Calculated properties

Ge<sub>4</sub>S<sub>2</sub>SeTe(010) surface [P2<sub>1</sub>/m], 3.9 Å thin film by WC => ionization energy 4.8 eV
Rb<sub>2</sub>NiSb<sub>2</sub>, (100)-oriented film, slab thickness of about 7 Å, indexed in the ordered cell, Sb atoms nearest the surface replaced with Bi by DFT (r2SCAN) => ionization energy 2.4 eV
SiTe<sub>2</sub>, two-dimensional crystal by hybrid DFT (HSE06) => ionization energy 5.7 eV
CdZn<sub>4</sub>S<sub>2</sub>Se<sub>3</sub>(11-20) surface [R3m], 6.0 Å thin film by DFT (PBEsol) => ionization energy 5.8 eV
Ga<sub>3</sub>PAs<sub>2</sub>(110) surface [C222<sub>1</sub>], 10.6 Å thin film by WC => ionization energy 4.9 eV
arsenopyrite-type FeAsSe(001) surface, 10.8 Å thin film by r²SCAN+rVV10 => ionization energy 5.2 eV
Ga<sub>3</sub>NP<sub>2</sub>(010) surface [Imm2], 16.4 Å thin film by DFT (PBEsol) => ionization energy 5.2 eV
Ga<sub>4</sub>P<sub>3</sub>Sb(100) surface [I-42m], 11.2 Å thin film by optPBE-vdW => ionization energy 4.9 eV
SrAuBiSe<sub>3</sub>(010) surface [P2<sub>1</sub>/m], 12.2 Å thin film by hybrid DFT (HSE06) => ionization energy 5.8 eV
ZnMoN<sub>2</sub>(11-20) surface [P6<sub>3</sub>mc], 5.8 Å thin film by HSEsol => ionization energy 4.0 eV
Al2GeTe [I-42d], (110) surface, 6.3 Å film by MS-PBEl => ionization energy 4.9 eV
Ga<sub>5</sub>P<sub>2</sub>Sb<sub>3</sub>(100) surface [Imm2], 4.1 Å thin film by DFT (PBEsol) => ionization energy 5.1 eV
In<sub>6</sub>Ga<sub>2</sub>TeSe<sub>7</sub>, Hg<sub>In</sub> (site 3 of 6) in a sheet, sublattice concentration 1/12 by DFT (r2SCAN) => ionization energy 5.9 eV
CdGeN<sub>2</sub>(110) surface [I-42d], 8.6 Å thin film by PBEsol+D3(BJ) => ionization energy 5.5 eV
Ga<sub>3</sub>BN<sub>3</sub>P(11-20) surface [P3m1], 4.8 Å thin film by WC => ionization energy 5.3 eV
ZrS<sub>2</sub>Br<sub>2</sub> [C2/m], two-dimensional crystal, N = 2 layers by HISS => ionization energy 7.1 eV